Computed values

Crystal	Space group	Case	Theory	Remark	Surface energy σ [J/m²]
Ga2AlP2Sb	P3m1, no. 156	(11-20) face, film thickness 8.1 Å	rSCAN	doubtful: it includes the strain energy of another functional's geometry	0.62
NiAgCu2Al2	P4mm, no. 99	(110) face, film thickness 8.6 Å	SevenNet-0 (machine-learned potential)	-	1.08